DFT results

r²SCAN run on tungsten monocarbide (WC) (P-6m2, No. 187), zinc substituting for tungsten finished: Bader charge on Zn = 0.78 e, Zn site moment, m(Zn) = 0 Bohr magnetons, trace of the relaxation volume tensor = 0.5 Å³, d_min(Zn-C) = 2.30 Å, d_min(Zn-W) = 2.79 Å
r²SCAN on r²SCAN+rVV10 geometries run on pristine wurtzite ZnO(10-10), surface Zn atom (bonded to 3 O, and to Br of the adsorbate; level with the adsorbate-free surface's top heavy atom; Zn-O 1.89 to 1.99 Å, Zn-adsorbate Br 2.59 Å) beside reacted HBr (split into Br (on Zn) and H (on O)), adsorption density 0.75 nm⁻² (remark: other products may be lower) finished: ground-state Bader charge of Zn = 1.23 e, q_Bader(Zn) with the core hole (hole charge included) = 1.78 e
r²SCAN run on zinc-blende ZnS, pair made of the sulfur vacancy and the sulfur vacancy, q = -2 (remark: the vacancy's electrons may be shared out unevenly) finished: net atomic charge from Bader analysis for one Zn atom 1.0 Å from the center of the defect = 0.33 e, mean Bader charge on 2 Zn atoms at 2.2 Å from the defect centre = 0.60 e, mean Bader charge on 2 Zn atoms at 2.7 Å from the defect centre = 0.62 e, mean Bader charge on 2 S atoms at 3.0 Å from the defect centre = -0.94 e, net atomic charge from Bader analysis for one S atom 3.2 Å from the center of the defect = -0.94 e, net atomic charge from Bader analysis for one S atom 3.4 Å from the center of the defect = -0.96 e
r²SCAN run on niobium(III) nitride (NbN) (P-6m2, No. 187), zinc diffusing by the vacancy mechanism, on the Nb sublattice, in a pair with one Nb vacancy finished: Bader charge on Zn in the most stable configuration = 0.97 e, magnetic moment of the zinc atom in the minimum-energy configuration = 0.05 Bohr magnetons, ΔV_rel (ground state) = -5.8 Å³, nearest zinc-nitrogen separation in the lowest-energy state = 2.21 Å, nearest zinc-niobium separation in the lowest-energy state = 2.76 Å
r²SCAN on r²SCAN+rVV10 geometries run on bare Cu(111) surface, Zn atom (bonded to 2 C, and to 2 Cu of the surface) of intact adsorbed ZnEt2, adsorption density 0.67 nm⁻² (remark: at best metastable, as a reacted form is lower) finished: ground-state Bader charge of Zn = 0.64 e, q_Bader(Zn) with the core hole (hole charge included) = 1.03 e, increase in the adsorbate's Bader electron population with the core hole (an overestimate of the charge transfer) = 0.66
r²SCAN run on zirconium disilicide (ZrSi2) (Cmcm, No. 63), zinc substituting for silicon, most favorable crystallographically distinct site finished: Bader charge on Zn = -0.57 e, Zn site moment, m(Zn) = 0 Bohr magnetons, trace of the relaxation volume tensor = 1.4 Å³, d_min(Zn-Si) = 2.38 Å, d_min(Zn-Zr) = 2.75 Å